PBE predicts that Heusler LiPd2Ge(110) surface (thickness t = 4.2 Å) has a mean density of states in a window of roughly ±0.2 eV centred on EF of 0.425 states/eV per atom. r²SCAN gives LiCrRu2(110) surface (Fm-3m) (thickness t = 6.2 Å) (remark: doubtful) a mean density of states in a window of roughly ±0.2 eV centred on EF of 1.024 states/eV per atom. PBE predicts that VNbN2 (P3m1) has a mean density of states in a window of roughly ±0.2 eV centred on EF of 0.555 states/eV per atom and a Fermi-surface average of vF of 2.634 10⁵ m/s. PBE gives CoPtNi (P3m1) a mean density of states in a window of roughly ±0.2 eV centred on EF of 1.210 states/eV per atom, a Fermi-surface average of vF of 3.178 10⁵ m/s, a DOS spin polarization near EF of -70.69 % and a largest atomic spin magnetic moment of 1.905 μB. r²SCAN predicts that MnFe2Ni3 (Pmmm) has a mean density of states in a window of roughly ±0.2 eV centred on EF of 0.583 states/eV per atom, a DOS spin polarization near EF of -49.98 % and a largest atomic spin magnetic moment of 3.412 μB. r²SCAN predicts that dhcp K (P63/mmc) has a mean density of states in a window of roughly ±0.2 eV centred on EF of 0.744 states/eV per atom and a Fermi-surface average of vF of 8.383 10⁵ m/s. PBE predicts that the (010) surface of NbTaSi2 (Amm2) (9.8 Å film) has a mean density of states in a window of roughly ±0.2 eV centred on EF of 0.510 states/eV per atom. LDA predicts that CaZn2Ge2 (P4/nmm) has a mean density of states in a window of roughly ±0.2 eV centred on EF of 0.197 states/eV per atom. PBEsol predicts that hcp Hf(10-10) surface (thickness t = 21.9 Å) has a mean density of states in a window of roughly ±0.2 eV centred on EF of 1.005 states/eV per atom. PBEsol predicts that a thin (110)-oriented layer of InPbTe2 (slab thickness ca. 13 Å, Miller indices {100} in the underlying cubic lattice, Sn substitution at the outermost Pb positions) (remark: doubtful) has a mean density of states in a window of roughly ±0.2 eV centred on EF of 0.366 states/eV per atom. revPBE+D3(BJ) gives rock-salt CdO a mean density of states in a window of roughly ±0.2 eV centred on EF of 0.032 states/eV per atom. PBEsol predicts that Hf2Au(110) surface (I4/mmm) (thickness t = 4.5 Å) has a mean density of states in a window of roughly ±0.2 eV centred on EF of 1.587 states/eV per atom. PBE gives InSb (Pmmn) a mean density of states in a window of roughly ±0.2 eV centred on EF of 0.423 states/eV per atom and a Fermi-surface average of vF of 11.20 10⁵ m/s. PBEsol gives Ra (Im-3m) a mean density of states in a window of roughly ±0.2 eV centred on EF of 1.136 states/eV per atom and a Fermi-surface average of vF of 3.880 10⁵ m/s. LDA gives bcc Au(110) surface (thickness t = 9.2 Å) (remark: doubtful) a mean density of states in a window of roughly ±0.2 eV centred on EF of 0.307 states/eV per atom. PBE predicts that LiNiO2 (C2/m) (remark: doubtful) has a mean density of states in a window of roughly ±0.2 eV centred on EF of 0.209 states/eV per atom and a DOS spin polarization near EF of 99.45 %. RPBE predicts that hcp Ag has a mean density of states in a window of roughly ±0.2 eV centred on EF of 0.272 states/eV per atom and a Fermi-surface average of vF of 13.72 10⁵ m/s. LDA gives a thin (10-10)-oriented layer of CaGa2 (thickness t ≈ 8 Å) (remark: doubtful) a mean density of states in a window of roughly ±0.2 eV centred on EF of 0.729 states/eV per atom. rev-vdW-DF2 gives a thin (110)-oriented layer of RuAl (thickness of about 12 Å, with substitution of the outermost Al by Zr) a mean density of states in a window of roughly ±0.2 eV centred on EF of 0.824 states/eV per atom. rVV10 gives LuTe (P63/mmc) a mean density of states in a window of roughly ±0.2 eV centred on EF of 0.792 states/eV per atom and a Fermi-surface average of vF of 4.005 10⁵ m/s. RPBE gives Sc2VN3(10-10) surface (P-3m1) (thickness t = 5.2 Å) a mean density of states in a window of roughly ±0.2 eV centred on EF of 0.507 states/eV per atom. PBE predicts that anti-CdI2-type Ti2O(10-10) surface (thickness t = 5.2 Å) has a mean density of states in a window of roughly ±0.2 eV centred on EF of 1.705 states/eV per atom. MS2 predicts that β-brass (CuZn) (Pm-3m) has a mean density of states in a window of roughly ±0.2 eV centred on EF of 0.243 states/eV per atom and a Fermi-surface average of vF of 13.57 10⁵ m/s. PBEsol gives the (010) surface of Pd2SiGe (Pmc21) (12.3 Å film) a mean density of states in a window of roughly ±0.2 eV centred on EF of 0.428 states/eV per atom.